Relaxed structures from a DFT study of interstitial Ge near the interface of HfO2/SiO2 on Si0.75Ge0.25(001) strained to Si

They can include metastable forms and reference structures, such as a clean host or a free molecule. Learned potentials proposed many of the starting structures, and made any amorphous part.

A periodic cell (Ge23H4Hf33O130Si100), relaxed in r2SCAN:
290
Lattice="10.8885 0 0 0 10.8885 0 1.0626 -0.3853 38.1647" pbc="T T T"
O 2.851 2.796 0.075
Ge 10.202 4.797 0.144
O 8.275 8.161 0.094
Si 4.043 3.9 0.209
Si 9.447 9.282 0.197
Si 1.654 1.725 0.323
Si 1.989 7.098 0.294
Si 4.085 9.419 0.315
Si 7.209 6.984 0.423
Si 7.219 1.573 0.507
Si 0.222 8.17 1.506
Ge 2.857 0.079 1.588
Si 5.608 2.793 1.63
Si 3.043 5.526 1.631
Ge 5.577 8.164 1.644
Si 8.43 -0.013 1.672
Ge 0.061 2.746 1.698
Ge 8.415 5.464 1.73
Si 4.261 1.419 2.996
Si 6.991 4.095 3.048
Ge 1.533 4.225 2.991
Si 9.774 6.898 3.036
Si 1.509 9.544 2.973
Ge 6.98 9.571 3.036
Si 9.708 1.316 3.127
Si 4.314 6.803 3.116
Si 0.232 -0.003 4.441
Si 5.594 0.063 4.394
Si 8.34 2.732 4.419
Ge 2.894 2.77 4.396
Si 0.178 5.541 4.428
Si 2.899 8.213 4.375
Ge 8.385 8.206 4.448
Si 5.69 5.468 4.457
Si 1.554 1.386 5.814
Si 6.972 1.389 5.757
Si 4.277 4.139 5.769
Si 9.723 4.118 5.777
Si 7.019 6.825 5.842
Si 1.56 6.866 5.759
Si 4.264 9.566 5.779
Si 9.739 9.585 5.806
Ge 5.603 2.738 7.143
Ge 8.35 0.05 7.165
Si 2.94 0.058 7.171
Si 11.079 2.758 7.169
Ge 2.918 5.508 7.157
Si 8.395 5.48 7.182
Si 5.638 8.207 7.172
Ge 11.063 8.172 7.17
Si 1.545 4.128 8.541
Si 4.279 1.389 8.582
Si 9.724 1.408 8.553
Ge 6.986 4.131 8.553
Si 4.304 6.844 8.562
Si 9.713 6.821 8.596
Ge 1.557 9.582 8.556
Si 6.999 9.554 8.561
Si 5.677 0.045 9.932
Si 11.024 0.022 9.92
Si 2.939 2.812 9.901
Si 11.09 5.469 9.944
Si 8.35 8.202 9.945
Ge 8.342 2.725 9.974
Si 5.622 5.487 9.953
Ge 2.949 8.195 9.971
Si 1.545 1.415 11.138
Si 9.696 4.139 11.292
Si 1.548 6.822 11.335
Si 6.976 6.848 11.294
Si 4.363 9.582 11.296
Si 6.985 1.356 11.405
Si 4.297 4.13 11.363
Si 9.682 9.561 11.359
Ge 2.948 0.126 12.516
Ge 11.046 2.677 12.55
Si 2.963 5.547 12.71
Ge 8.326 5.496 12.702
Si 11.082 8.196 12.689
Si 8.321 -0.01 12.807
Si 5.646 2.745 12.77
Ge 5.672 8.207 12.756
Ge 1.552 4.085 13.896
Si 1.635 9.611 13.879
Si 4.276 1.344 14.088
Si 9.757 1.333 14.069
Si 9.733 6.865 14.091
Si 6.975 4.116 14.164
Si 4.225 6.922 14.191
Ge 7.022 9.537 14.362
Si 2.627 2.512 15.24
Si 10.907 5.224 15.243
Si 0.532 0.187 15.306
Si 8.7 2.98 15.326
Si 3.244 8.778 15.358
Si 5.039 10.429 15.412
Si 5.827 5.767 15.454
Si 8.239 7.845 15.637
O 1.554 1.386 15.753
O 9.804 4.113 15.809
O 7.049 6.76 15.896
H 0.788 5.831 16.35
O 3.059 3.312 16.586
O 8.161 2.201 16.661
O 11.171 10.25 16.709
H 5.275 -0.029 16.821
O 2.454 8.648 16.825
O 5.105 5.41 16.874
O 8.883 8.081 17.134
Si 1.258 9.365 17.681
Si 2.584 3.384 18.129
O 6.459 3.546 18.057
Si 7.847 2.716 18.163
O 1.057 3.974 18.235
O 10.021 5.909 18.165
Si 5.303 4.654 18.28
Si 9.773 7.498 18.368
O 11.204 8.253 18.386
O 2.676 1.905 18.749
O 9.214 3.466 18.656
O 3.815 4.225 18.801
Si 10.491 4.488 18.81
O 1.95 10.267 18.833
O 7.445 1.493 19.117
O 5.942 5.579 19.448
Si 2.056 0.756 19.682
O 8.99 7.734 19.798
O 11.443 1.275 20.047
O 6.659 10.065 20.136
Si 7.523 0.541 20.407
O 10.72 4.731 20.382
O 9.118 0.25 20.6
O 2.918 0.561 21.031
Si 6.381 5.183 20.96
Si 10.381 1.026 21.213
O 7.824 4.523 21.23
Si 9.186 7.985 21.391
Hf 5.992 8.791 21.465
O 5.277 4.148 21.587
O 6.379 6.653 21.669
O 10.357 8.946 21.748
O 7.061 1.208 21.796
O 3.243 5.746 21.816
Hf 9.708 4.455 21.987
O 4.142 8.218 22.04
O 10.022 2.409 22.059
O 9.313 6.572 22.241
O 7.846 8.567 22.218
O 2.845 3.129 22.317
Si 3.881 4.353 22.343
O 1.542 7.686 22.304
O 11.038 0.272 22.492
Si 3.005 7.172 22.525
O 5.384 10.266 22.728
Hf 3.14 1.021 22.941
O 11.286 4.805 23.301
Hf 0.686 9.223 23.282
O 2.578 9.942 23.443
Hf 7.572 6.626 23.493
Hf 6.571 0.838 23.685
O 4.894 1.945 23.735
O 1.584 1.802 23.889
O 3.833 4.587 24.001
O 6.462 4.995 23.972
Hf 10.428 1.527 24.114
O 8.853 4.851 24.107
O 8.401 1.966 24.158
O 3.338 7.193 24.2
O 5.871 7.602 24.2
Hf 1.839 3.816 24.326
Hf 4.431 9.18 24.279
O 11.456 7.814 24.815
Hf 10.424 6.019 24.889
O 8.726 7.439 24.945
O 10.63 10.588 24.887
O 6.215 10.134 25.041
Hf 5.031 5.908 25.138
O 3.709 0.321 25.209
Hf 7.495 3.591 25.164
O 10.992 3.062 25.412
O 1.374 5.465 25.622
O 6.573 1.657 25.695
Hf 4.534 2.183 25.871
O 2.71 2.997 26.051
O 5.581 3.996 26.081
Hf 2.148 7.302 26.165
O 3.708 8.757 26.183
O 6.697 6.254 26.474
O 3.751 6.008 26.662
O 8.599 9.753 26.676
O 9.788 5.979 26.766
Hf 6.813 -0.262 26.905
Hf 8.293 7.569 26.938
Hf 10.516 10.405 26.942
O 1.449 0.761 27.002
O 1.271 9.102 27.022
O 7.992 3.738 27.055
Hf 3.012 10.458 27.054
O 9.919 1.438 27.181
Hf 0.931 2.699 27.309
O 4.684 0.873 27.5
O 6.491 8.795 27.699
Hf 6.504 4.896 28.04
O 1.934 6.885 28.225
O 9.964 7.924 28.181
O 7.26 1.118 28.335
O 10.381 3.897 28.363
Hf 8.871 2.474 28.53
O 2.235 3.766 28.473
O 4.9 3.651 28.6
Hf 3.368 5.449 28.646
O 8.017 6.149 28.703
Hf 9.949 5.836 28.907
O 5.216 6.365 28.996
O 2.756 9.706 29.016
O 10.611 10.316 29.025
Hf 0.823 8.492 29.134
Hf 5.592 1.865 29.348
O 0.905 1.852 29.502
Hf 5.761 8.302 29.527
O 7.296 3.455 29.551
O 5.409 10.467 29.797
O 3.723 1.496 30.037
O 11.058 6.912 30.272
O 9.259 1.85 30.424
Hf 2.34 2.948 30.359
O 2.881 5.093 30.53
O 7.371 8.159 30.511
Hf 10.889 0.467 30.738
Hf 3.608 10.35 30.656
O 9.534 4.621 30.932
O 4.395 8.449 31.017
O 0.898 9.34 31.043
O 5.848 2.491 31.379
Hf 7.918 3.227 31.543
O 1.948 0.843 31.736
O 1.05 3.656 31.835
Si 7.701 8.386 32.076
O 3.5 3.371 32.212
Si 10.568 4.46 32.157
O 7.074 4.917 32.224
Hf 11.154 7.84 32.298
O 9.872 0.08 32.433
O 2.386 7.193 32.398
O 9.163 7.835 32.354
O 7.45 9.944 32.407
Hf 2.504 5.167 32.614
Si 4.832 2.597 32.656
O 7.798 1.696 32.791
O 11.222 5.786 32.796
O 3.222 9.83 32.822
O 6.499 7.578 32.91
O 4.267 1.113 33.029
Si 8.388 0.225 33.054
Si 2.757 0.466 33.122
O 4.723 5.933 33.084
Hf 4.056 7.937 33.082
Si 6.372 5.921 33.243
O 9.759 3.539 33.267
O 5.442 3.338 33.976
O 11.191 8.682 34.093
O 1.929 0.772 34.434
O 2.45 5.207 34.573
O 8.211 0 34.669
O 7.181 5.811 34.66
Si 9.967 3.356 34.927
O 3.418 7.638 34.941
O 11.513 2.841 35.255
O 3.481 2.578 35.439
O 9.278 7.397 35.402
O 8.807 2.38 35.498
Si 5.107 2.812 35.502
O 9.594 4.827 35.481
Si 10.758 8.105 35.53
O 6.154 1.557 35.604
Si 1.986 1.927 35.578
Si 8.472 6.011 35.64
Si 2.47 6.466 35.585
Si 7.739 1.141 35.707
O 11.846 6.968 35.91
O 5.457 3.788 36.765
O 10.798 9.2 36.763
O 2.03 1.151 36.999
O 2.957 5.923 37.033
O 7.847 5.965 37.138
O 7.876 0.552 37.202
H 10.68 1.316 37.306
H 5.791 9.599 37.267
O 3.991 7.979 38.022
Si 10.13 2.432 38.122

A periodic cell (Ge23H4Hf33O130Si100, charge -2), relaxed in r2SCAN:
290
Lattice="10.8885 0 0 0 10.8885 0 1.0626 -0.3853 38.1647" pbc="T T T"
Si 2.243 6.853 0.002
O 2.753 2.762 0.089
O 8.117 8.254 0.108
Si 4.032 3.768 0.281
Si 9.411 9.233 0.302
Si 1.511 1.739 0.355
Si 7.127 7.003 0.406
Si 3.914 9.419 0.359
Si 7.397 1.748 0.55
Si 8.971 3.547 0.549
Ge 0.149 6.062 0.519
Ge 2.694 0.065 1.641
Si 3.115 5.489 1.628
Ge 5.461 8.159 1.637
Si 8.427 0.029 1.688
Si 5.578 2.68 1.69
Si 10.866 8.092 1.74
Ge 10.835 2.755 1.755
Ge 8.168 5.408 1.79
Ge 1.409 4.313 2.905
Si 4.146 1.374 3.042
Si 1.389 9.485 3.041
Ge 6.89 9.601 3.009
Si 9.674 1.294 3.208
Si 6.779 4.081 3.18
Si 4.263 6.797 3.171
Si 9.544 6.826 3.16
Si 5.49 0.027 4.417
Ge 2.75 2.773 4.378
Si 2.81 8.174 4.416
Si 8.243 2.712 4.455
Si 10.949 5.515 4.458
Ge 8.155 8.156 4.511
Si 0.136 10.833 4.52
Si 5.525 5.452 4.588
Si 1.468 1.36 5.849
Si 6.868 1.361 5.78
Si 4.117 4.083 5.824
Si 9.634 4.087 5.819
Si 1.446 6.831 5.789
Si 4.173 9.528 5.819
Si 9.603 9.517 5.825
Si 6.86 6.797 5.958
Si 2.848 0.039 7.199
Ge 8.24 0.009 7.186
Ge 5.495 2.712 7.166
Si 10.983 2.718 7.203
Ge 2.79 5.474 7.203
Si 8.309 5.458 7.223
Ge 10.953 8.14 7.197
Si 5.502 8.183 7.257
Si 4.193 1.357 8.615
Si 9.63 1.361 8.571
Si 1.433 4.093 8.588
Ge 6.892 4.099 8.576
Si 4.183 6.801 8.613
Si 9.629 6.786 8.64
Si 6.9 9.526 8.607
Ge 1.464 9.552 8.575
Si 10.938 -0.009 9.939
Si 2.855 2.782 9.929
Si 5.59 0.021 9.972
Ge 8.257 2.687 9.99
Si 10.999 5.44 9.991
Si 5.532 5.457 9.977
Ge 2.841 8.16 10.008
Si 8.267 8.176 9.976
Si 1.462 1.381 11.157
Si 9.607 4.101 11.319
Si 6.891 6.817 11.314
Si 4.274 9.547 11.318
Si 6.91 1.328 11.436
Si 4.219 4.098 11.389
Si 1.459 6.792 11.382
Si 9.605 9.534 11.384
Ge 2.866 0.096 12.536
Ge 10.974 2.648 12.569
Si 2.895 5.522 12.736
Ge 8.246 5.467 12.719
Si 11.005 8.178 12.721
Si 8.256 -0.033 12.831
Si 5.575 2.721 12.793
Ge 5.597 8.183 12.775
Ge 1.489 4.051 13.911
Si 1.565 9.585 13.916
Si 4.211 1.31 14.099
Si 9.701 1.303 14.095
Si 9.663 6.833 14.102
Si 6.908 4.089 14.188
Si 4.165 6.893 14.215
Ge 6.963 9.507 14.38
Si 10.848 5.201 15.246
Si 0.483 0.174 15.343
Si 2.578 2.488 15.25
Si 8.649 2.963 15.332
Si 3.192 8.752 15.371
Si 4.982 10.399 15.423
Si 5.778 5.749 15.47
Si 8.186 7.816 15.648
O 1.501 1.378 15.797
O 9.748 4.096 15.834
O 6.997 6.737 15.939
H 0.733 5.817 16.347
O 3.05 3.295 16.586
O 8.125 2.186 16.678
H 5.206 -0.059 16.835
O 11.137 10.247 16.761
O 5.06 5.392 16.897
O 2.422 8.632 16.855
O 8.856 8.054 17.143
Si 1.233 9.352 17.709
Si 2.585 3.358 18.128
O 6.461 3.559 18.094
Si 7.839 2.711 18.175
O 1.055 3.946 18.239
O 10.005 5.886 18.177
Si 5.287 4.652 18.299
Si 9.753 7.477 18.368
O 11.181 8.233 18.408
O 2.694 1.873 18.736
O 9.219 3.439 18.672
O 3.807 4.198 18.824
Si 10.493 4.466 18.81
O 1.934 10.24 18.872
O 7.429 1.487 19.124
O 5.924 5.594 19.458
Si 2.079 0.742 19.693
O 8.975 7.716 19.802
O 0.591 1.294 20.065
O 6.698 10.046 20.129
Si 7.556 0.524 20.396
O 10.741 4.721 20.378
O 9.158 0.25 20.553
O 2.952 0.561 21.036
Si 6.412 5.189 20.953
Si 10.399 1.029 21.208
O 7.857 4.526 21.204
Si 9.217 7.982 21.384
Hf 6.029 8.787 21.47
O 5.318 4.147 21.585
O 6.427 6.656 21.667
O 10.404 8.934 21.713
O 7.126 1.185 21.796
O 3.281 5.744 21.811
Hf 9.735 4.452 21.985
O 4.17 8.217 21.988
O 10.041 2.409 22.053
O 9.351 6.571 22.237
O 7.891 8.571 22.226
O 2.888 3.13 22.313
Si 3.923 4.354 22.338
O 1.576 7.681 22.294
O 11.029 0.262 22.49
Si 3.044 7.178 22.506
O 5.42 10.268 22.717
Hf 3.197 1.024 22.949
O 11.322 4.802 23.285
Hf 0.72 9.225 23.265
O 2.609 9.941 23.427
Hf 7.619 6.639 23.493
Hf 6.629 0.835 23.684
O 4.968 1.961 23.709
O 1.611 1.795 23.864
O 6.502 5.003 23.945
O 3.877 4.59 23.995
Hf 10.464 1.523 24.116
O 8.444 1.98 24.15
O 8.891 4.864 24.103
O 3.386 7.208 24.178
O 5.912 7.62 24.173
Hf 1.879 3.808 24.309
Hf 4.464 9.2 24.276
O 11.502 7.822 24.8
Hf 10.475 6.025 24.873
O 8.787 7.464 24.923
O 10.676 10.584 24.885
O 6.251 10.139 25.038
Hf 7.53 3.601 25.148
Hf 5.077 5.922 25.111
O 3.752 0.333 25.17
O 11.034 3.072 25.396
O 1.425 5.477 25.598
O 6.619 1.668 25.687
Hf 4.568 2.2 25.832
O 2.741 3.011 26.042
O 5.625 4.015 26.067
Hf 2.189 7.317 26.155
O 3.752 8.765 26.175
O 6.762 6.263 26.43
O 3.802 6.03 26.633
O 9.848 6.003 26.749
O 8.635 9.785 26.668
Hf 6.823 -0.234 26.902
Hf 8.352 7.6 26.912
Hf 10.555 10.413 26.943
O 1.492 0.775 26.976
O 8.049 3.754 27.033
O 1.317 9.116 27.008
Hf 3.06 10.478 27.032
O 9.971 1.455 27.168
Hf 0.983 2.712 27.295
O 4.757 0.888 27.472
O 6.557 8.782 27.652
Hf 6.569 4.917 28.011
O 1.995 6.905 28.212
O 10.021 7.958 28.157
O 7.331 1.147 28.318
O 10.439 3.923 28.339
O 2.29 3.79 28.448
Hf 8.934 2.499 28.517
O 4.956 3.695 28.59
Hf 3.443 5.464 28.611
O 8.068 6.185 28.675
Hf 10.003 5.862 28.894
O 5.293 6.388 28.958
O 2.779 9.757 28.999
O 10.662 10.339 29.022
Hf 0.874 8.513 29.132
Hf 5.668 1.908 29.319
O 0.972 1.865 29.471
O 7.352 3.474 29.533
Hf 5.88 8.31 29.483
O 5.504 10.486 29.741
O 3.799 1.517 29.997
Hf 2.412 2.96 30.323
O 11.114 6.934 30.254
O 9.328 1.878 30.412
O 2.988 5.096 30.487
O 7.502 8.223 30.471
Hf 3.7 10.387 30.6
Hf 10.955 0.491 30.734
O 9.58 4.669 30.87
O 4.46 8.463 30.898
O 0.929 9.366 31.043
O 5.9 2.53 31.376
Hf 7.981 3.232 31.539
O 2.005 0.881 31.713
O 1.095 3.702 31.749
Si 7.803 8.428 32.045
Si 10.614 4.501 32.093
O 3.544 3.379 32.192
O 7.168 4.925 32.22
O 2.466 7.208 32.301
Hf 11.248 7.879 32.335
O 9.947 0.114 32.441
O 9.254 7.882 32.373
O 7.528 9.973 32.402
Hf 2.541 5.189 32.535
Si 4.881 2.623 32.661
O 3.308 9.849 32.713
O 7.849 1.699 32.77
O 11.277 5.809 32.759
O 6.577 7.607 32.826
Hf 4.178 7.946 32.937
O 4.324 1.128 33.004
O 4.835 5.952 33.026
Si 8.462 0.246 33.071
Si 2.822 0.468 33.09
O 9.81 3.558 33.181
Si 6.477 5.958 33.218
O 5.461 3.33 34.011
O 11.355 8.64 34.154
O 1.996 0.72 34.418
O 2.573 5.244 34.464
O 7.319 5.91 34.61
O 8.294 0.014 34.682
O 3.563 7.761 34.775
Si 10.022 3.363 34.856
O 11.555 2.822 35.166
O 8.825 2.429 35.365
O 9.69 4.834 35.404
O 3.514 2.493 35.463
Si 5.143 2.745 35.532
Si 2.775 6.502 35.458
O 9.505 7.355 35.456
O 6.212 1.498 35.568
Si 1.992 1.889 35.568
Si 8.599 6.027 35.631
Si 10.989 8.045 35.619
Si 7.82 1.184 35.704
O 1.284 6.968 35.937
O 3.697 5.941 36.652
O 5.503 3.642 36.836
O 10.949 9.086 36.885
O 1.853 1.203 37.019
O 7.91 5.952 37.091
O 8.077 0.748 37.219
H 10.435 3.517 37.339
H 5.638 9.606 37.316
O 3.747 8.047 38.075

A periodic cell (Ge23H4Hf33O130Si100, charge -1, net moment 1 μB), relaxed in r2SCAN:
290
Lattice="10.8885 0 0 0 10.8885 0 1.0626 -0.3853 38.1647" pbc="T T T"
Si 2.2 6.815 0.027
O 2.754 2.753 0.091
O 8.093 8.269 0.107
Si 1.509 1.734 0.348
Si 4.033 3.759 0.28
Si 9.393 9.24 0.297
Ge 0.032 6.127 0.398
Si 7.125 7 0.398
Si 3.894 9.386 0.353
Si 7.395 1.747 0.546
Si 8.971 3.545 0.546
Ge 2.692 0.055 1.628
Si 3.11 5.46 1.642
Ge 5.457 8.147 1.633
Si 8.419 0.028 1.685
Si 5.577 2.675 1.69
Si 10.845 8.1 1.731
Ge 10.836 2.752 1.752
Ge 8.164 5.401 1.786
Ge 1.425 4.273 2.935
Si 4.142 1.364 3.03
Si 1.389 9.476 3.027
Ge 6.886 9.592 3
Si 9.67 1.291 3.201
Si 6.777 4.076 3.179
Si 4.259 6.786 3.165
Si 9.543 6.814 3.155
Si 5.488 0.02 4.415
Ge 2.76 2.765 4.383
Si 2.808 8.17 4.407
Si 8.241 2.709 4.453
Si 10.954 5.505 4.458
Ge 8.157 8.155 4.506
Si 0.134 10.823 4.511
Si 5.528 5.447 4.587
Si 1.462 1.357 5.841
Si 6.867 1.356 5.776
Si 4.117 4.085 5.827
Si 9.628 4.085 5.817
Si 1.447 6.83 5.785
Si 4.169 9.522 5.814
Si 9.601 9.514 5.822
Si 6.862 6.799 5.953
Si 2.85 0.034 7.196
Ge 8.239 0.007 7.184
Ge 5.497 2.705 7.167
Si 10.979 2.719 7.202
Ge 2.785 5.473 7.205
Si 8.305 5.457 7.223
Ge 10.952 8.136 7.195
Si 5.502 8.181 7.257
Si 4.189 1.356 8.615
Si 9.622 1.365 8.571
Si 1.429 4.092 8.588
Ge 6.887 4.101 8.574
Si 4.176 6.804 8.613
Si 9.623 6.789 8.64
Si 6.897 9.527 8.605
Ge 1.456 9.554 8.57
Si 10.932 -0.007 9.94
Si 2.849 2.784 9.929
Si 5.587 0.022 9.973
Ge 8.25 2.693 9.991
Si 10.994 5.441 9.993
Si 5.527 5.457 9.979
Ge 2.835 8.169 10.007
Si 8.261 8.178 9.977
Si 1.457 1.383 11.158
Si 9.601 4.104 11.32
Si 6.887 6.82 11.316
Si 4.268 9.551 11.32
Si 6.903 1.333 11.436
Si 4.212 4.101 11.389
Si 1.454 6.798 11.379
Si 9.599 9.537 11.385
Ge 2.862 0.1 12.539
Ge 10.97 2.652 12.571
Si 2.888 5.526 12.735
Ge 8.24 5.471 12.722
Si 10.999 8.182 12.722
Si 8.249 -0.028 12.833
Si 5.569 2.725 12.796
Ge 5.592 8.185 12.777
Ge 1.481 4.059 13.913
Si 1.559 9.591 13.917
Si 4.202 1.316 14.101
Si 9.694 1.309 14.097
Si 9.654 6.841 14.104
Si 6.901 4.094 14.19
Si 4.157 6.897 14.215
Ge 6.953 9.514 14.38
Si 10.841 5.209 15.249
Si 0.476 0.18 15.344
Si 2.571 2.496 15.254
Si 8.642 2.968 15.335
Si 3.185 8.756 15.373
Si 4.973 10.406 15.428
Si 5.77 5.754 15.473
Si 8.177 7.824 15.652
O 1.493 1.385 15.797
O 9.741 4.103 15.832
O 6.987 6.746 15.936
H 0.727 5.825 16.349
O 3.047 3.302 16.586
O 8.12 2.192 16.681
H 5.198 -0.052 16.839
O 11.13 10.251 16.76
O 5.053 5.399 16.898
O 2.413 8.634 16.854
O 8.847 8.062 17.145
Si 1.225 9.356 17.709
Si 2.58 3.367 18.129
O 6.459 3.568 18.097
Si 7.836 2.72 18.178
O 1.052 3.955 18.235
O 9.996 5.894 18.177
Si 5.283 4.659 18.302
Si 9.745 7.484 18.37
O 11.173 8.239 18.41
O 2.687 1.881 18.737
O 9.217 3.446 18.674
O 3.803 4.204 18.827
Si 10.49 4.475 18.808
O 1.929 10.246 18.868
O 7.428 1.497 19.128
O 5.922 5.604 19.458
Si 2.068 0.748 19.687
O 8.969 7.727 19.805
O 0.58 1.297 20.06
O 6.689 10.061 20.14
Si 7.546 0.541 20.405
O 10.743 4.729 20.376
O 9.144 0.261 20.578
O 2.941 0.564 21.032
Si 6.413 5.199 20.952
Si 10.397 1.038 21.212
O 7.859 4.54 21.206
Si 9.216 7.993 21.386
Hf 6.031 8.795 21.473
O 5.321 4.156 21.585
O 6.426 6.667 21.666
O 10.401 8.945 21.717
O 7.104 1.207 21.801
O 3.284 5.756 21.802
Hf 9.737 4.462 21.981
O 4.175 8.229 22.014
O 10.044 2.419 22.06
O 9.353 6.582 22.239
O 7.889 8.582 22.231
O 2.89 3.137 22.312
Si 3.922 4.365 22.331
O 1.578 7.692 22.294
O 11.04 0.272 22.491
Si 3.043 7.184 22.509
O 5.406 10.287 22.724
Hf 3.191 1.026 22.936
O 11.328 4.811 23.284
Hf 0.719 9.231 23.267
O 2.609 9.949 23.436
Hf 7.622 6.644 23.492
Hf 6.611 0.847 23.686
O 4.945 1.967 23.732
O 1.621 1.802 23.865
O 6.51 5.006 23.943
O 3.874 4.606 23.986
Hf 10.468 1.53 24.116
O 8.898 4.867 24.103
O 8.444 1.978 24.154
O 3.384 7.211 24.182
O 5.915 7.622 24.18
Hf 1.882 3.82 24.305
Hf 4.468 9.196 24.271
O 11.506 7.826 24.802
Hf 10.478 6.029 24.874
O 8.789 7.463 24.928
O 10.675 10.59 24.883
O 6.265 10.143 25.03
Hf 7.543 3.607 25.148
Hf 5.082 5.919 25.11
O 3.761 0.332 25.185
O 11.044 3.075 25.397
O 1.429 5.477 25.601
O 6.623 1.666 25.693
Hf 4.588 2.197 25.867
O 2.761 3.004 26.026
O 5.633 4.01 26.053
Hf 2.197 7.316 26.15
O 3.759 8.77 26.173
O 6.769 6.255 26.435
O 3.809 6.027 26.63
O 8.649 9.776 26.669
O 9.849 5.999 26.751
Hf 6.857 -0.239 26.895
Hf 8.359 7.586 26.917
Hf 10.568 10.415 26.942
O 1.501 0.773 26.969
O 8.055 3.748 27.035
O 1.325 9.114 27.008
Hf 3.059 10.471 27.039
O 9.978 1.453 27.167
Hf 0.991 2.712 27.295
O 4.746 0.872 27.48
O 6.546 8.794 27.649
Hf 6.577 4.909 28.016
O 2.008 6.905 28.211
O 10.026 7.948 28.164
O 7.333 1.142 28.316
O 10.448 3.918 28.338
O 2.306 3.783 28.44
Hf 8.943 2.495 28.522
O 4.977 3.653 28.559
Hf 3.442 5.466 28.608
O 8.073 6.179 28.678
Hf 10.01 5.856 28.904
O 5.299 6.374 28.959
O 2.792 9.754 28.999
O 10.671 10.335 29.019
Hf 0.88 8.508 29.135
Hf 5.683 1.894 29.346
O 0.982 1.861 29.466
O 7.363 3.467 29.54
Hf 5.882 8.305 29.485
O 5.511 10.487 29.756
O 3.808 1.514 30.007
Hf 2.419 2.957 30.325
O 11.13 6.926 30.254
O 9.34 1.873 30.412
O 3.001 5.087 30.484
O 7.507 8.22 30.464
Hf 3.704 10.383 30.608
Hf 10.965 0.486 30.736
O 9.593 4.669 30.867
O 4.464 8.457 30.896
O 0.939 9.361 31.041
O 5.91 2.524 31.383
Hf 7.997 3.228 31.547
O 2.013 0.875 31.714
O 1.105 3.701 31.748
Si 7.812 8.422 32.04
Si 10.625 4.501 32.092
O 3.552 3.374 32.192
O 7.177 4.92 32.216
O 2.477 7.207 32.31
Hf 11.258 7.876 32.339
O 9.956 0.108 32.439
O 9.264 7.873 32.362
O 7.539 9.966 32.398
Hf 2.556 5.188 32.54
Si 4.887 2.619 32.667
O 3.315 9.844 32.717
O 7.859 1.692 32.77
O 11.289 5.807 32.763
O 6.585 7.602 32.819
Hf 4.192 7.943 32.942
O 4.33 1.123 33.008
O 4.843 5.946 33.017
Si 8.472 0.239 33.071
Si 2.828 0.463 33.094
O 9.814 3.557 33.175
Si 6.485 5.953 33.213
O 5.467 3.329 34.014
O 11.355 8.65 34.151
O 1.999 0.715 34.42
O 2.592 5.241 34.468
O 7.327 5.908 34.604
O 8.3 0.008 34.682
O 3.6 7.749 34.787
Si 10.025 3.359 34.851
O 11.558 2.82 35.16
O 8.828 2.426 35.359
O 9.697 4.83 35.4
O 3.517 2.489 35.464
Si 5.146 2.74 35.533
Si 2.794 6.498 35.464
O 9.515 7.351 35.453
O 6.215 1.492 35.566
Si 1.994 1.887 35.565
Si 8.607 6.024 35.625
Si 10.995 8.05 35.615
Si 7.823 1.18 35.699
O 1.303 6.984 35.922
O 3.686 5.924 36.676
O 5.506 3.636 36.839
O 10.946 9.086 36.885
O 1.849 1.202 37.017
O 7.916 5.947 37.085
O 8.078 0.749 37.217
H 10.431 3.505 37.333
H 5.599 9.549 37.289
O 3.716 8.009 38.123
